Simulation summary

NiCaH$_{3}$ [Pm$\bar{3}$m] by r²SCAN => perceptual lightness L* 45, colour parameter a* 12, b* -15, chroma C* 19
InAg$_{8}$Cu$_{2}$ [C2/m] by r²SCAN => perceptual lightness L* 93, colour parameter a* 0.00, b* 20, chroma C* 20
Ga$_{2}$CuSc$_{2}$ [C2/m] by r²SCAN => perceptual lightness L* 74, colour parameter a* 2, b* 5, chroma C* 5
IrRh$_{3}$Ca$_{2}$As$_{4}$ [P$\bar{4}$m2] by r²SCAN => perceptual lightness L* 76, colour parameter a* 5, b* 8, chroma C* 9
W$_{2}$Ta$_{3}$Ti$_{2}$ [C2/m] by r²SCAN => perceptual lightness L* 77, colour parameter a* 2, b* 3, chroma C* 4
Sn$_{2}$Ga$_{3}$NiLa$_{3}$ [P$\bar{6}$2m] by r²SCAN => perceptual lightness L* 78, colour parameter a* 5, b* -2, chroma C* 6
YSc3Rh [Pmmn] by r²SCAN => perceptual lightness L* 76, colour parameter a* 0.00, b* 8, chroma C* 8
L12 Pd3Sn [Pm-3m] by r²SCAN => perceptual lightness L* 86, colour parameter a* 0.00, b* 4, chroma C* 4
Hf$_{5}$ScP$_{6}$ [C2/m] by r²SCAN => perceptual lightness L* 66, colour parameter a* 0.00, b* 0.00, chroma C* 1
W$_{2}$V [Fmmm] by r²SCAN => perceptual lightness L* 79, colour parameter a* 2, b* 3, chroma C* 3
Ta$_{2}$LaLi$_{2}$O$_{7}$ [I4/mmm] by r²SCAN => perceptual lightness L* 33, colour parameter a* 8, b* 3, chroma C* 8
Ga$_{2}$In$_{2}$Ag$_{7}$ [C2/m] by r²SCAN => perceptual lightness L* 88, colour parameter a* 3, b* 3, chroma C* 4